Simulation summary

1. wurtzite Al₀.₈₃Sc₀.₁₇N doped with 12.5% Y on the cation sites, σ = 0, Al₃₄Sc₈Y₆N₄₈ SQS (one configuration), homogeneous P reversal, wurtzite → h-BN-like → inverted wurtzite: PBEsol ½ΔP on switching, c-axis component 109.1 μC cm⁻²
2. wurtzite ZnO doped with 33.3% Mg on the cation sites, film orientation (0001), biaxial strain -1%, one Zn₃₂Mg₁₆O₄₈ SQS, switching path: uniform, via layered hexagonal: PBEsol ½ΔP on switching, c-axis component 86.9 μC cm⁻²
3. wurtzite GaN with Y on 16.7% of the cation sites, (0001) film at -3% biaxial strain, one quasi-random Ga40Y8N48 cell, uniform polarization reversal through the layered hexagonal structure: LDA ½ΔP on switching, c-axis component 137.7 μC cm⁻²
4. wurtzite GaN doped with 50% Y on the cation sites, σ = 0, Ga₂₄Y₂₄N₄₈ SQS (one configuration), homogeneous P reversal, wurtzite → h-BN-like → inverted wurtzite: r2SCAN ½ΔP on switching, c-axis component 83.7 μC cm⁻²